Y2AlN3 (Immm), +1.6% isotropic strain within the (010) plane by r2SCAN → a-axis lattice constant 3.303 Å, lattice parameter b 4.759 Å, unit-cell edge length c 9.925 Å, crystallographic density Dx 5.253 g cm⁻³, average nearest-neighbour interatomic distance 2.266 Å, minimum first-shell distance around N 2.210 Å
211 MAX phase Ti2AlC by r2SCAN → mean density of states in a window of roughly ±0.2 eV centred on EF 0.321 states/eV per atom
Ga2Al3P3Sb2 (Imm2) by r2SCAN → a-axis lattice constant 4.057 Å, lattice parameter b 20.28 Å, unit-cell edge length c 5.741 Å, crystallographic density Dx 3.915 g cm⁻³, average nearest-neighbour interatomic distance 2.430 Å
CaMgO2 (P4/nmm) by r2SCAN → crystallographic density Dx 3.164 g cm⁻³, average nearest-neighbour interatomic distance 2.029 Å, a-axis lattice constant 3.737 Å, unit-cell edge length c 7.245 Å, mean Ca-site bond distance (CN = 14) 2.928 Å
Cs2TlVSe4 (I-42m), P = 2 GPa by PBEsol → total (electronic + ionic) dielectric constant 12.2
Au2CrO2 (P-3m1), -0.5% biaxial strain in the (0001) plane by r2SCAN → cell volume per atom 13.0 Å³/atom
Cu6Zn2N (P4/mmm) by PBEsol (remark: without LO-TO splitting) → highest optical phonon frequency at Γ 723 cm^-1
AuSnAs (R3m) by PET-OMat-S (machine-learned potential) → isotropic shear modulus μ (Hill approximation) 17.07 GPa, VRH Young's modulus 44.71 GPa, c11 49.19 GPa, c12 14.05 GPa, c13 27.96 GPa, c33 182.7 GPa
TiRhCuGa (F-43m), -1.2% isotropic strain within the (111) plane by LDA → mean density of states in a window of roughly ±0.2 eV centred on EF 0.810 states/eV per atom, mean magnitude of the group velocity on the Fermi surface 2.780 10⁵ m/s
BaYF5 (P4/mmm), -0.75% isotropic strain within the (001) plane by AM05 → computed minimum direct energy gap 6.611 eV
Zr2NiSn (P21/m) by BLYP (remark: doubtful: it includes the strain energy of another functional's geometry) → formation energy from the elements -0.35 eV atom⁻¹
B2CSe (I-42d), at the lattice parameters of B2CS by PBEsol (remark: without LO-TO splitting) → highest optical phonon frequency at Γ 1128 cm^-1
Ba2CaZnO4 (Cmmm) by rigid-ion Morse (force field) → cell volume per atom 17.4 Å³/atom
MgAu4Sn (F-43m) by LDA → B0 135 GPa
LuCo2BGe (I4mm) by PBEsol → formation energy from the elements -0.61 eV atom⁻¹
ZrTi2Te6 (P-31m) by HISS → mean density of states in a window of roughly ±0.2 eV centred on EF 0.188 states/eV per atom
CaGeSeO6 (P312) by LDA → B0 130 GPa
Y4Ir2AgAuC2 (I4/mmm) by PBEsol+SOC → formation energy from the elements -0.64 eV atom⁻¹
Ti3Si3Mo2Ru4 (I4/mmm) by rVV10 → computed band gap Eg 0.00 eV
R-Nb2O5, uniaxially strained by -3% along [001] by HSE06 → computed band gap Eg 3.52 eV; vs lab value: unstrained Nb2O5 (phase not stated): band gap = 3.4 eV (approximate)
Ba2V2Se2OF2 (I4/mmm) by PBEsol+SOC (remark: not the ground state) → computed band gap Eg 0.00 eV
Cd4ZnS4Te (I-4m2) by PBEsol → directionally averaged hole effective mass (harmonic mean) 0.520 m_0, isotropic shear modulus μ (Hill approximation) 17.93 GPa, VRH Young's modulus 48.86 GPa, c11 91.02 GPa, c12 35.27 GPa
Rb2K2SeS (Pmn21), +1% biaxial strain in (010), no Poisson relaxation by r2SCAN → computed band gap Eg 2.62 eV
Sc2SiTe (R-3m) by PET-OMAD-S (machine-learned potential) → cell volume per atom 22.2 Å³/atom